Simulation summary

Within HSE12+SOC, AlNi2W in P4/mmm, #123 is found to have a D(E) averaged from about 0.2 eV below to about 0.2 eV above E_F of 0.589 states/eV per atom and an average Fermi velocity of 5.097 10⁵ m/s.
Zn3Cd2O5 in Cm, #8 (uniaxial strain ∥ [100]: +1.2%) was studied in r2SCAN (remark: without LO-TO splitting), where its highest phonon wavenumber at q = 0 (without LO–TO splitting) equals 544 cm⁻¹.
Within HSE06, Cu4SiGeTe6 in Cm, #8 is found to have an average volume per atom of 27 Å^3/atom.
CuBaGe3 in I4mm, #107 was studied in PBEsol, where its bulk resistivity × MFP, c direction equals 84.52 10⁻¹⁶ Ω m².
Within r2SCAN, GaCu2Ba in C2/m, #12 is found to have a cell parameter a of 7.443 Å, a b lattice parameter of 4.299 Å, a length of lattice vector c of 6.137 Å, a calculated density of 6.180 g/cm^3, a mean nearest-neighbor separation of 2.653 Å and an average distance from Ba to its 14 nearest neighbors of 3.560 Å.
RhTi3Hf2 in R-3m, #166 was studied in r2SCAN, where its cell parameter a equals 5.545 Å, its length of lattice vector c equals 12.14 Å, its calculated density equals 9.302 g/cm^3 and its mean nearest-neighbor separation equals 2.720 Å.
Within r2SCAN, GaB4P4Sb in Imm2, #44 (remark: without LO-TO splitting) is found to have a highest phonon wavenumber at q = 0 (without LO–TO splitting) of 735 cm⁻¹.
Hg4CdSe2STe2 in Cm, #8 was studied in SG4, where its max. Γ phonon freq. (computed cell) equals 245.2 cm⁻¹ and its ΔE_mix vs. Cm CdHg4Se3Te2 and Cm CdHg4S3Te2 equals 2.530 meV/atom.
chalcopyrite InAgTe2 (-2.4% isotropic strain within the (100) plane) was studied in LDA, where its lowest optical phonon frequency at Γ (imaginary shown as negative) equals 20.55 cm⁻¹.
Co3N in P-6m2 was studied in r2SCAN, where its D(E) averaged from about 0.2 eV below to about 0.2 eV above E_F equals 0.601 states/eV per atom, its average Fermi velocity equals 2.656 10⁵ m/s, its near-E_F spin polarization equals -66.47 % and its largest single-site spin moment (m_max) equals 2.078 μB.
Within r2SCAN, AlZnMg6 in Amm2, #38 is found to have a cell parameter a of 4.895 Å, a b lattice parameter of 6.373 Å, a length of lattice vector c of 10.43 Å, a calculated density of 2.432 g/cm^3 and a mean nearest-neighbor separation of 3.010 Å.
LaSb2O4I in P4/mmm, #123 was studied in SevenNet-0 (machine-learned potential), where its average volume per atom equals 19 Å^3/atom.
BaSe2S in P-421m (-3% uniaxial strain along [100], other dimensions held) was studied in PBEsol (remark: without LO-TO splitting), where its highest phonon wavenumber at q = 0 (without LO–TO splitting) equals 356 cm⁻¹.
InCu2Co in P4/mmm, #123 was studied in PBEsol (remark: doubtful: the average over energy may be far from the value at the Fermi level itself, and can even change the other way), where its D(E) averaged from about 0.2 eV below to about 0.2 eV above E_F equals 0.441 states/eV per atom.
Within HSE06, BaMn2P2O in P4/mmm is found to have a largest single-site spin moment (m_max) of 3.966 μB.
Within PBEsol, RbSbTe2 in R3m, #160 is found to have an orientationally averaged effective hole mass (harmonic average) of 0.979 m0, a modulus of rigidity (Hill average) of 14.94 GPa, a Young's modulus E in the Hill approximation of 38.10 GPa, an elastic stiffness c11 of 46.28 GPa and an elastic stiffness c12 of 18.26 GPa.
Within HSE06, CuPt2Mg3 in Cmmm, #65 is found to have a calculated band gap of 0.0 eV.
MgTi2C in R3m was studied in r2SCAN, where its D(E) averaged from about 0.2 eV below to about 0.2 eV above E_F equals 0.637 states/eV per atom and its average Fermi velocity equals 3.064 10⁵ m/s.
Within r²SCAN+D4, AuGaS2 in I-42d is found to have an electron effective mass m* of 0.09 m0.
Within r2SCAN, CuNiSr2 in R3m, #160 is found to have an elastic stiffness c33 of 35.80 GPa, an elastic stiffness c44 of 5.02 GPa, a ν_VRH of 0.312, a polycrystalline longitudinal sound velocity of 3.156 km s⁻¹, a polycrystalline shear wave velocity of 1.649 km s⁻¹ and a Debye temperature derived from elastic moduli of 176.9 K.
Within LDA, A-type La2O3 (shear strain of +3.6% between the [1-100] and [0001] directions) is found to have a calculated E_g^dir of 3.814 eV. As measured, La2O3 (C-form, Ia-3) has an optical gap of 5.6 eV (film, onset of strong absorption, UV absorption edge).
Sr2P2O2S3 in C2/m was studied in PBEsol+D3(BJ) (remark: doubtful), where its electron effective mass m* equals 0.35 m0.
Within PBEsol, Be2Cd6Se5Te3 in P3m1, #156 is found to have a ΔH_f of -0.4 eV per atom.
Pt2TiS2Se4 in P3m1, #156 (-0.5% isotropic strain within the (0001) plane) was studied in r²SCAN+D3(BJ), where its out-of-plane strain ε_⊥ for the (0001) orientation equals 0.799 %.